[r2SCAN] K2Cr2NpS6 (C2/m): volume magnetization μ_0M = 0.40 T
[r²SCAN+U+rVV10] Br6KMgTi (Cc): volume magnetization μ_0M = 0.041 T